HSE06 + SOC gives electrons in rhombohedral Al4C3 [R-3m] a Seebeck coefficient at 900 K (doping 1e+18 per cm³) of -665 μV/K, a Seebeck coefficient at 900 K (doping 1e+19 per cm³) of -467 μV/K, a Seebeck coefficient at 900 K (doping 1e+20 per cm³) of -273 μV/K and a Seebeck coefficient at 900 K (doping 1e+21 per cm³) of -94 μV/K. HSE06 + SOC gives mobile holes (h⁺) in BaTeSe [Imm2, No. 44] a Seebeck coefficient at 900 K (doping 1e+18 per cm³) of -13 μV/K, a Seebeck coefficient at 900 K (doping 1e+19 per cm³) of -13 μV/K, a Seebeck coefficient at 900 K (doping 1e+20 per cm³) of -15 μV/K and a Seebeck coefficient at 900 K (doping 1e+21 per cm³) of -35 μV/K.